First-principles data

PBEsol run on SrZrSO6 (P312, no. 149), shear strain of +3.6% between the [11-20] and [0001] directions finished: total energy per atom referenced to zero strain = 1.982 meV atom⁻¹, shearing stress = 1.328 GPa
PBEsol run on SiGe (P-4m2), +3% uniaxial strain along [100], other dimensions held finished: total energy per atom referenced to zero strain = 9.362 meV atom⁻¹, uniaxial stress σ (positive in tension) = 4.568 GPa
rVV10 run on NaAcSbH (P-6m2, no. 187), +2% strain along [0001], no Poisson relaxation finished: total energy per atom referenced to zero strain = 2.309 meV atom⁻¹, uniaxial stress σ (positive in tension) = 1.532 GPa
MACE-MPA-0 (machine-learned potential) run on Rb2Li2ThO4 (C2/m), +1.5% biaxial strain in the (010) plane finished: total energy per atom referenced to zero strain = 2.621 meV atom⁻¹, direction-averaged in-plane stress σ_ip (positive for tension) = 1.602 GPa
MACE-MPA-0 (machine-learned potential) run on calcium sulfide (P6_3/mmc, no. 194), [11-20] axis strained uniaxially by +1% finished: total energy per atom referenced to zero strain = 0.570 meV atom⁻¹, uniaxial stress σ (positive in tension) = 0.766 GPa
PET-OMat-S (machine-learned potential) run on MoPt2 (Immm, no. 71), [100] axis strained uniaxially by -0.5% finished: total energy per atom referenced to zero strain = 0.352 meV atom⁻¹, uniaxial stress σ (positive in tension) = -1.479 GPa
PBEsol run on AuAsO2 (P2_1/m, no. 11), (001) plane strained biaxially by +0.8% finished: total energy per atom referenced to zero strain = 0.366 meV atom⁻¹, direction-averaged in-plane stress σ_ip (positive for tension) = 0.472 GPa
SevenNet-l3i5 (machine-learned potential) run on SrNiAuCd (R3m, no. 160), (11-20) plane strained biaxially by +3% finished: total energy per atom referenced to zero strain = 8.973 meV atom⁻¹, direction-averaged in-plane stress σ_ip (positive for tension) = 1.921 GPa
PET-OMat-S (machine-learned potential) run on Ba2LiAuAs2 (P-6m2, no. 187), (10-10) plane strained biaxially by -1% finished: total energy per atom referenced to zero strain = 1.601 meV atom⁻¹, direction-averaged in-plane stress σ_ip (positive for tension) = -0.928 GPa
PET-OMAD-S (machine-learned potential) run on beta-tellurium trioxide, [0001] axis strained uniaxially by +3% finished: total energy per atom referenced to zero strain = 5.335 meV atom⁻¹, uniaxial stress σ (positive in tension) = 4.773 GPa
PET-MAD-S 1.6 (machine-learned potential) run on AgCu2I4 (P-42m, no. 111), (001) plane strained biaxially by -2.4% finished: total energy per atom referenced to zero strain = 2.363 meV atom⁻¹, direction-averaged in-plane stress σ_ip (positive for tension) = -0.485 GPa
TPSS run on Ga2Se2Te (I4_1md, no. 109), (110) plane strained biaxially by -3% finished: total energy per atom referenced to zero strain = 6.896 meV atom⁻¹, direction-averaged in-plane stress σ_ip (positive for tension) = -1.188 GPa
PET-MAD-S 1.6 (machine-learned potential) run on Sn5GeSi4C2 (Cm), +2% biaxial strain in the (001) plane, other dimensions held finished: total energy per atom referenced to zero strain = 9.600 meV atom⁻¹, direction-averaged in-plane stress σ_ip (positive for tension) = 3.371 GPa
PET-MAD-S 1.6 (machine-learned potential) run on InAl3N4 (P3m1), +1% uniaxial strain along [0001] finished: total energy per atom referenced to zero strain = 1.156 meV atom⁻¹, uniaxial stress σ (positive in tension) = 3.177 GPa
r2SCAN run on Bi2Se3 (P21/m), -1.5% biaxial strain in the (100) plane finished: total energy per atom referenced to zero strain = 2.874 meV atom⁻¹, direction-averaged in-plane stress σ_ip (positive for tension) = -0.969 GPa
PET-OMAD-S (machine-learned potential) run on tetragonal diplatinum silicide, (100) plane strained biaxially by -1.2% (remark: doubtful) finished: total energy per atom referenced to zero strain = 3.403 meV atom⁻¹, direction-averaged in-plane stress σ_ip (positive for tension) = -3.054 GPa
r2SCAN run on Al2SiTe (I-42d, no. 122), shear strain of +1.5% between the [001] and [100] directions finished: total energy per atom referenced to zero strain = 0.769 meV atom⁻¹, shearing stress = 0.622 GPa
PET-MAD-S 1.6+D3(BJ) (machine-learned potential) run on LaScTa2O8 (C2, no. 5), (100) plane strained biaxially by -3% finished: total energy per atom referenced to zero strain = 21.88 meV atom⁻¹, direction-averaged in-plane stress σ_ip (positive for tension) = -10.10 GPa
MACE-MPA-0 (machine-learned potential) run on HgZn3S2Se2 (Pm), +3% uniaxial strain along [100] finished: total energy per atom referenced to zero strain = 6.063 meV atom⁻¹, uniaxial stress σ (positive in tension) = 2.754 GPa
PET-MAD-S 1.6 (machine-learned potential) run on LaHS2 (P2_1/m, no. 11), [100] axis strained uniaxially by -2% finished: total energy per atom referenced to zero strain = 1.575 meV atom⁻¹, uniaxial stress σ (positive in tension) = -1.141 GPa
r2SCAN run on alpha-quartz SiO2 (P3221), +6.75% shear strain between [1-100] and [0001] finished: total energy per atom referenced to zero strain = 11.30 meV atom⁻¹, shearing stress = 4.355 GPa
PBEsol run on CsRbTe (P4/nmm, no. 129), (001) plane strained biaxially by +1.5% finished: total energy per atom referenced to zero strain = 1.485 meV atom⁻¹, direction-averaged in-plane stress σ_ip (positive for tension) = 0.306 GPa
HSEsol run on Cu3Au-type Mn3Ge, (001) plane strained biaxially by +1% (remark: doubtful) finished: total energy per atom referenced to zero strain = 1.000 meV atom⁻¹, direction-averaged in-plane stress σ_ip (positive for tension) = 1.048 GPa
PET-OMat-S (machine-learned potential) run on CsLiI2 (P4/nmm, no. 129), [001] axis strained uniaxially by -3% finished: total energy per atom referenced to zero strain = 2.552 meV atom⁻¹, uniaxial stress σ (positive in tension) = -0.664 GPa
r2SCAN+D3(BJ) run on barium hexafluorosilicate (Fm-3m, no. 225), (001) plane strained biaxially by +4.5% finished: total energy per atom referenced to zero strain = 26.20 meV atom⁻¹, direction-averaged in-plane stress σ_ip (positive for tension) = 4.050 GPa
WC run on Ga5AlP4As2 (P3m1, no. 156), [11-20] axis strained uniaxially by +1% finished: total energy per atom referenced to zero strain = 0.735 meV atom⁻¹, uniaxial stress σ (positive in tension) = 1.109 GPa
r2SCAN run on MgCd2Zn2S5 (Imm2, no. 44), (001) plane strained biaxially by -1% finished: total energy per atom referenced to zero strain = 0.926 meV atom⁻¹, direction-averaged in-plane stress σ_ip (positive for tension) = -0.671 GPa
r2SCAN run on V2SiO5 (I41/amd), -4.5% uniaxial strain along [001], other dimensions held (remark: doubtful: two programs disagree under PBEsol) finished: total energy per atom referenced to zero strain = 18.86 meV atom⁻¹
LDA run on α-vanadium pentoxide, (100) plane strained biaxially by -1.5% (remark: doubtful: it relaxed to a cell whose proportions differ from the given one's by over 8%) finished: total energy per atom referenced to zero strain = 3.050 meV atom⁻¹, direction-averaged in-plane stress σ_ip (positive for tension) = -2.854 GPa
PET-MAD-S 1.6+D3(BJ) (machine-learned potential) run on GaAl2N3 (Imm2, no. 44), (001) plane strained biaxially by -2% finished: total energy per atom referenced to zero strain = 8.152 meV atom⁻¹, direction-averaged in-plane stress σ_ip (positive for tension) = -6.310 GPa
SevenNet-0 (machine-learned potential) run on Ti2Pt2Ni2InAl (P-4m2, no. 115), [001] axis strained uniaxially by -0.5% finished: total energy per atom referenced to zero strain = 0.043 meV atom⁻¹, uniaxial stress σ (positive in tension) = -0.182 GPa
r2SCAN run on TlCdRhCl6 (P312, no. 149), (10-10) plane strained biaxially by +0.5% finished: total energy per atom referenced to zero strain = 0.131 meV atom⁻¹, direction-averaged in-plane stress σ_ip (positive for tension) = 0.147 GPa